Calculated properties

the surface reaction NH(ads) → H(ads) + N(ads) on Al/Co-terminated CoAl(110) was studied in harmonic transition-state theory on optB88-vdW//rev-vdW-DF2 (remark: the same calculation in rev-vdW-DF2 missed its lab check on barriers), where its log₁₀ of the forward rate constant kf (s⁻¹) at 200 °C equals -0.2, its log₁₀ of the forward rate constant kf (s⁻¹) at 300 °C equals 2.2, its log₁₀ of the forward rate constant kf (s⁻¹) at 400 °C equals 4.0 and its log10 of the site-normalized backward rate constant in s⁻¹ at unit coverages, 300 °C equals -0.1.